DFT results

Pb2BiTaO6 in I4/m / LAK / electron effective mass: 0.41 m₀